First-principles data

rock-salt CaO with 8 Ba for Ca in 16 formula units, one quasi-random cell, stress-free by HSE06 on r2SCAN+rVV10 geometries (remark: not checked against measurements) -> energy relative to 0.5 rock-salt CaO + 0.5 rock-salt BaO 225.8 meV per formula unit